ordered Sn0.125Ge0.625Si0.25 (I-4, No. 82) was studied in PET-OMAD-S (machine-learned potential), where its enthalpy of formation equals 0.03 eV atom⁻¹.